methylated amorphous SiO2 (a model of SiOCH), with 2.8 Si-CH3 and 1.4 OH per nm², reaction O-[C3H9Si]* + Ru(acac)3 → O-Ru(acac)2* + [C3H9Si]acac (Ru(acac)3 = tris(acetylacetonato)ruthenium) at a full inhibitor layer of (dimethylamino)trimethylsilane (bound by SiMe3(NMe2) + H* → SiC3H9* + C2H7N; 0.7 per nm²), 1.45 nm² cell, gas at 10 Pa
functional: transition-state theory on HSE06-D3(BJ)//r²SCAN+rVV10
remark: not checked against measurements; a higher saddle may lie on the way; crowded by its periodic images; from a constrained structure, not a true saddle; one patch of a glass that a learned potential made; the slab may have a lower form; with estimated vibrations
log10 of the site-normalised net rate (s⁻¹) at 150 °C, parallel reactions not considered: -27.6
log10 of the site-normalised net rate (s⁻¹) at 250 °C, parallel reactions not considered: -23.3
log10 of the site-normalised net rate (s⁻¹) at 350 °C, parallel reactions not considered: -20.4

Ru adatom on Ru(0001) at a B step with a triangular microfacet and Co at every third edge site
functional: DFT (PBEsol)
remark: functionals disagree on its spin; the added element's arrangement is assumed
distance to the closest Ru atom at the foot of the step: 2.46 Å
atoms-in-molecules (Bader) charge at the step foot: -0.07 e
absolute Hirshfeld spin moment at the foot of the step: 0.00 μB

solid Ru(C5H4Me)2, P21/c molecular solid, 4 f.u. in each primitive cell, hypothetical packing borrowed from the analogous iron compound
functional: rev-vdW-DF2
average length of the Ru–C bonds: 2.184 Å
shortest C···H contact between neighbouring molecules: 2.70 Å
nearest H–H distance between neighbouring molecules: 2.18 Å
nearest C–C distance between neighbouring molecules: 3.49 Å
shortest Ru···C contact between neighbouring molecules: 4.33 Å

splitting of cyclo[CH(SiCl2)CHCHCHCH]* into cyclopentadienyl* and SiCl2* on CsCl-type RuSi(110) with mixed Ru/Si termination
functional: RPBE//rev-vdW-DF2
activation energy from the adsorbed reactant: 0.86 eV